Simulation summary

compound; space group; theory; remark; ΔEf [eV/atom]
AlRhRuSi; F-43m; r²SCAN; -; -0.8
Cu5PtZn6; Immm; HSE; doubtful: it includes the strain energy of another functional's geometry; -0.2
ordered In0.2Al0.8P0.4As0.6; Cm; GGA-PBEsol; -; -0.4
AlO6Sb2Sc; R3m; r2SCAN+rVV10; -; -2.5
Cu4SnSiS6; Cm; rSCAN; doubtful: it includes the strain energy of another functional's geometry; -0.5
W3Mo3Cr2N8; P3m1; MACE-MPA-0 (machine-learned potential); -; -0.4
MoNi2Zn; P4/mmm; GGA-PBEsol; -; -0.2
LuO2P2YZn2; P2/m; r²SCAN; -; -2.1
LaMgPd; P-62m; mBEEF; doubtful: it includes the strain energy of another functional's geometry; -0.7
Co4CuNi3Pt2; Cm; PET-OMat-S (machine-learned potential); -; 0.0
AlHf2; I4/mcm; OFR2; doubtful: it includes the strain energy of another functional's geometry; -0.3
AgHoTe2; P-42_1m; r²SCAN; -; -1.1
MnMoP2; P6_3/mmc; MACE-MPA-0 (machine-learned potential); -; -0.6
Au2BiIn2; Cmc2_1; HSE; doubtful: it includes the strain energy of another functional's geometry; -0.1
NbScSi; P4/nmm; PET-OMAD-S (machine-learned potential); -; -0.7
ordered K0.5Li0.5NbO3; R3; WC; doubtful: it includes the strain energy of another functional's geometry; -2.6